Calculated properties

amorphous In-Ga-Zn oxide (In:Ga:Zn = 3:1:2), Ga atom (bonded to 4 O; 3.53 Å from the defect) at an O vacancy holding one H (charge -1; as H on metal; the missing O was bonded to 1 In and 2 Zn; nearest metals Zn at 1.8 Å, Zn at 2.0 Å, In at 2.1 Å, In at 3.3 Å and Ga at 3.4 Å); r²SCAN (remark: such values missed their lab check; a learned potential made the glass; it may ionize in a larger cell; metals trap two of the electrons, and in HSE06 such forms are almost never as stable as charge +1); nuclear quadrupole coupling constant C_Q of ⁷¹Ga 12.3 MHz; EFG asymmetry parameter η 0.82
bare (110)-oriented molybdenum surface, C atom (bonded to 3 H and C; one of 12 alike) of intact adsorbed Hf(OtBu)4, surface coverage 0.65 nm⁻²; PBEsol ΔSCF on r²SCAN+rVV10 geometries (remark: not checked against measurements); core-level C 1s binding-energy shift (relative to C bonded to 3 H and C in gaseous Hf(OtBu)4, after adding the adsorbate-free surface's work function) -0.52 eV
HfZrO4 [Pc], (W_Hf + Y_Hf) complex, polar orthorhombic phase, Hf and Zr in alternate (001) planes, charge -1, spin 1, about C1 symmetry, nucleus: Hf with 7 O at 2.05 to 2.25 Å, 3.53 Å from the atom with the most spin; HSE (remark: hardly checked against measurements for such a metal; the isotropic part lacks core polarization); ¹⁷⁷Hf isotropic hyperfine parameter a_iso 4.40 MHz; ¹⁷⁷Hf dipolar HFC A_dip (A∥ = A_iso + 2A_dip) 0.28 MHz
Re cluster of 4 atoms on the hydroxylated α-Al2O3(0001) surface, with 15.3 bridging OH per nm², minimum-energy configuration found, non-reacted with the surface; HSE06+D3(BJ)//r²SCAN+rVV10 (remark: the same calculation in r2SCAN+rVV10 missed its lab check; the flat form isn't level); cluster binding energy per atom vs. separated adatoms on the surface (positive = bound) 2.41 eV; E_b/n relative to isolated gas-phase atoms (positive = bound) 3.23 eV; reaction energy for dissociation into adsorbed fragments of 2 and 2 atoms 4.61 eV
alpha-GaN, (Fe_Ga + Be_i) complex, charge +1, spin 2, about Cs symmetry, nucleus: Ga with 4 N at 1.94 to 1.95 Å, 2.9 Å from the atom with the most spin; DD-PBE0 on HSE06 geometries; e²qQ/h for ⁶⁹Ga -4.86 MHz; site spin magnetisation (Voronoi-cell integration) 0.010 electrons
complex of one oxygen vacancy and 2 hydrogen atoms near the interface of amorphous SiO2 with the β-Ga2O3(-201) substrate, 1.0 Å into β-Ga2O3 from interface 1; HSE (remark: one site in one model; the passivant doesn't stay bonded at the defect; a nearby site is lower; a lower state of another sort isn't counted; includes a wider rearrangement of the stack; its depth differs with its charge; not checked against measurements); binding energy (positive if bound) relative to 2 free H atoms (Fermi level at the VBM of β-Ga2O3) 11.01 eV
bare (111)-oriented copper surface, C atom (in C10H14CuO4; bonded to O and 2 C; one of 4 alike) of the adsorbed product of the step Cu(acac)2 → Cu(acac)* + acac*, surface coverage 1.14 nm⁻²; RPBE ΔSCF on r²SCAN+rVV10 geometries (remark: its lab check passed, but had no case like this; the product may have lower forms); C 1s core-level binding energy (CLBE, Fermi-level reference, aligned to one measured peak) 285.73 eV
amorphous In-Ga-Zn oxide (In:Ga:Zn = 10:1:1), O atom (bonded to 3 In; 3.52 Å from the defect) at interstitial H (charge -1; as H on metal; nearest metals In at 1.8 Å, In at 2.6 Å, In at 2.9 Å, In at 3.0 Å and In at 3.1 Å); r²SCAN (remark: such values missed their lab check; a learned potential made the glass; the structure isn't a minimum in HSE06; usually not the lowest form at this charge); electric quadrupole coupling constant C_Q of the O-17 nucleus 4.18 MHz; EFG asymmetry parameter η 0.33
Al4Sb3As [P-43m], Ni_Al defect, ordered phase of the alloy; r²SCAN+rVV10 (remark: this charge state isn't settled); Ni–As nearest-neighbour bond length for charge +1 2.35 Å; nickel displacement from the lattice site in the +1 charge state 0.13 Å; Ni–As nearest-neighbour bond length for charge 0 2.37 Å; nickel displacement from the lattice site in the 0 charge state 0.08 Å
N vacancy in the near-interface region of SiO2 on polar-face Al0.25Ga0.75N, Al0.25Ga0.75N side of interface 2, the N-face (000-1) of Al0.25Ga0.75N facing SiO2, 5.9 Å in, 2 Al and 2 Ga neighbours; r²SCAN (remark: one site in one model; the same calculation in HSE06 missed its lab check); energy of the +1/0 transition level relative to the valence-band edge of Al0.25Ga0.75N 2.62 eV
amorphous oxide with a metal composition of In:Ga:Zn = 1:3:6, O atom (bonded to 1 In, 1 Ga and 2 Zn; 3.39 Å from the defect) at interstitial H (charge -1; as H on metal; nearest metals Zn at 1.6 Å, Zn at 1.7 Å, Zn at 2.9 Å, Zn at 3.1 Å and Zn at 3.2 Å); r²SCAN (remark: such values missed their lab check; a learned potential made the glass; usually not the lowest form at this charge; includes a lasting rearrangement of the glass); electric quadrupole coupling constant C_Q of the O-17 nucleus -1.78 MHz; EFG asymmetry parameter η 0.26
bare silicon (001) surface with a 2×1 reconstruction, band of the rock of GeH2 bonded to Ge (mixed with the wag of H bonded to Ge and Si; rock of GeH2 bonded to two Ge; one mode per cell) at the reacting site after the step Ge2H6(g) → Ge2H5* + H* (at the two atoms of one dimer (bare Si and bare Ge)), 2.4 nm² per periodic cell; GGA-PBEsol (remark: the product may have lower forms); ω_harm 413 1/cm
gaseous AsCl2(hmds), name: (bis(trimethylsilyl)amino)dichloroarsine; G0W0@ωB97X-D3(BJ)//ωB97X-D3(BJ); ionisation energy of occupied level 13, counted from the highest, degenerate levels grouped 14.6 eV; ionisation energy of occupied level 14, counted from the highest, degenerate levels grouped 15.1 eV; ionisation energy of occupied level 15, counted from the highest, degenerate levels grouped 15.5 eV; ionisation energy of occupied level 16, counted from the highest, degenerate levels grouped 16.8 eV; ionisation energy of occupied level 17, counted from the highest, degenerate levels grouped 19.0 eV
tausonite (SrTiO3), Rh_Sr defect; r²SCAN with HSE06 band edges (remark: less sure for a partly filled d or f shell; a charge may not be stable; the host's gap is unsure); donor level (+/0) above E_v 2.41 eV; donor level (+/0) below E_c 0.92 eV; acceptor level (0/−) above E_v 2.47 eV; acceptor level (0/−) below E_c 0.86 eV
cristobalite-like GeSe2 [I-42d], Ta_i defect; r²SCAN+rVV10 with HSE06 band edges (remark: a lower state may be missing; spin-orbit coupling matters here, and is left out; less sure for a partly filled d or f shell); transition level (0/2−) above E_v 1.70 eV; transition level (0/2−) below E_c 0.68 eV
amorphous In-Zn-O with In:Zn = 5:1, O atom (bonded to 1 In and 3 Zn; 2.78 Å from the defect) at interstitial H (charge +1; as a hydroxyl; nearest metals In at 2.7 Å, Zn at 2.7 Å, In at 2.8 Å, In at 2.9 Å and In at 3.2 Å); r²SCAN (remark: such values missed their lab check; a learned potential made the glass; includes a lasting rearrangement of the glass); electric quadrupole coupling constant C_Q of the O-17 nucleus 3.20 MHz; EFG asymmetry parameter η 0.51
GeAsSe [Pnna], interstitial B, with the pure elements as reservoirs; HSE (remark: a lower state may be missing; not checked against measurements); charge-state +3 formation energy (E_F at the VB maximum) 0.65 eV; charge-state 0 formation energy (E_F at the VB maximum) 2.19 eV; charge-state -1 formation energy (E_F at the VB maximum) 3.62 eV; charge-state -3 formation energy (E_F at the VB maximum) 7.65 eV
Ti2CN [I4_1/amd], boron trapped by the carbon vacancy; RPBE on rescaled r²SCAN geometries (remark: not checked against measurements; the lone vacancy reconstructs, with one N atom moved from its own site to a site of C); log₁₀ c_v for 50% B trapping at 100 °C (c_v in vacancies per host atom) -42.3; log₁₀ c_v for 50% B trapping at 400 °C (c_v in vacancies per host atom) -23.1; log₁₀ c_v for 50% B trapping at 800 °C (c_v in vacancies per host atom) -14.2
bare rutile GeO2(110), ordered monolayer of the amine C4H11N (R-NH2 → RNH2*, R = butyl); optB88-vdW on rev-vdW-DF2 geometries (remark: not checked against measurements; sensitive to the slab's thickness; a small difference, which magnifies errors); differential reaction energy per molecule from 2.80 to 3.74 molecules/nm² (negative = favorable) -1.1 eV
CoCl2(10-14) with a single extra CoCl2 formula unit, reaction Co(en)* + 2 Cl* → CoCl2(en)(g) (en = ethylenediamine) at the added Co atom (originally bonded to 4 Cl), 1.49 nm² slab cell; r²SCAN+rVV10 (remark: not checked against measurements); desorption energy (E_des) of the etch product 1.70 eV
Al3Zr [I4/mmm], unsupported (001) film with a thickness of 5.38 nm, made, D0₂₃-type film of 37 atomic planes, Al termination on both sides, surface cut 2.14 Å above the first Al/Zr plane beneath, T = 300 K, I ∥ [010]; RPBE on rescaled r²SCAN geometries (remark: not checked against measurements); width-normalised Sharvin conductance G_Sh/W 30.2 G₀/nm; G_ballistic/A 0.430 ×10¹⁵ S/m²; ballistic conductance per area normalized to the bulk value 1.01; ratio of electrical conductivity to that of the bulk for a common constant relaxation time 0.942
amorphous SiO2 with 4.1 OH per nm², band of the wag of CH2 bonded to C and N (2 modes per cell) at the reacting site after the step O-H* + SiMe3(NC4H8) → O-SiMe2(NC4H8)* + CH4, 1.5 nm² cell; r²SCAN+rVV10 (remark: not checked against measurements; one small patch, and a learned potential made the glass; the product may have lower forms); absolute IR intensity A per cell (E-field perpendicular to the surface) 0.1 km/mol
antiparallel bilayer of CdI2-type ZnBr2 on ZrSe2 in AbC CbA stacking, stacking notation starts at the bottom, capitals mark anions, common in-plane lattice imposed on the layers; optB86b-vdW (remark: not checked against measurements); electrostatic potential offset between vacuum plateaus (top minus bottom) 130.7 mV
cyclo[C(CHCH2)CH(O)CHCHCH]* + * → cyclo[C(CHCH)CH(O)CHCHCH]* + H* over Rh(100); rev-vdW-DF2 (remark: this method missed its lab check); barrier height from the adsorbed reactant to the transition state 0.50 eV
m-ZrO2(-111) surface without adsorbates, band of the Hf-Cl stretch of Cl bonded to Hf (one mode per cell) at the reacting site before the step HfCl3* → HfCl2* + Cl* (earlier: HfCl4 dissociates at its bond to Cl), 1.3 nm² per periodic cell; GGA-PBEsol (remark: such values missed their lab check in r2SCAN+rVV10); ω_harm 388 1/cm
GaP (F-43m) with Si replacing 3.12% of the P atoms (7.7×10²⁰ cm⁻³), regularly spaced neutral dopants, constrained to the pristine r2SCAN cell, no SO coupling; r²SCAN (remark: not checked against measurements); E_V(doped) − E_V(undoped) with the host cores aligned 0.162 eV; unfolded spectral weight of the valence band maximum 90 %; Si contribution to the valence band maximum 5.6 %; shift of the conduction band minimum on doping, referenced to the host atomic cores 0.042 eV; spectral weight retained by the conduction band edge 99 %; Si-projected weight of the conduction-band edge 0.6 %
O vacancy with added H near the amorphous HfO2/amorphous SiO2 interface (model 2), 1.0 Å into the a-HfO2 from interface 1; HISS (remark: one site in one model; a lower structure may be missing; the passivant doesn't stay bonded at the defect; a nearby site is lower; a lower state of another sort isn't counted; its depth differs with its charge; not checked against measurements); reaction energy for defect passivation using H2 molecules as source or sink of atoms, Fermi level at the middle of the amorphous HfO2 band gap (exothermic negative) -0.78 eV
MgCl2 on PtSe2 (antiparallel heterobilayer, AbC BaC stacking), stacking notation starts at the bottom, capitals mark anions, common in-plane lattice imposed on the layers; r²SCAN+rVV10 (remark: not checked against measurements); energy measured from that of the AbC AcB stacking sequence -2.62 meV per unit cell; vertical distance between the nearest atomic planes of adjacent layers 3.212 Å; electrostatic potential offset between vacuum plateaus (top minus bottom) 149.0 mV; rigid-layer shear (C) mode frequency 17.4 1/cm; layer-breathing phonon frequency with the layers treated as rigid 34.4 1/cm; transferred electron density Δn (bottom layer → top layer) -3.65 ×10¹² cm⁻²
Ta [Im-3m], randomly distributed Zr_Ta substitutional defects, N_defects/N_sites = 12.0/100; GGA-PBEsol; volumetric mass density 15.7 g/cm^3; volume dilatation referred to a perfect lattice of as many sites (uncertain by no less than 0.5 percentage points) 2.7 %
isolated arsenic adatom on an unsupported 2H-MoS2 monolayer; HSE (remark: the same atoms are lower as another defect; such values missed their lab check); donor level (+/0) above E_v 0.81 eV; donor level (+/0) below E_c 1.42 eV; absolute (+1/0) transition level (vacuum level = 0) -5.57 eV
MgZn3Se4 [P-43m], Ru_Mg defect, ordered phase of the alloy; r²SCAN (remark: this charge state isn't settled); QTAIM charge of the Ru atom with the defect in the 0 charge state 0.65 e
VSi2 [P6_222], sulfur trapped by the silicon vacancy, S coordinated by 5 V and 7 Si; r²SCAN; partial charge on sulfur from Bader analysis -1.12 e; V_Bader(S) 15.5 Å³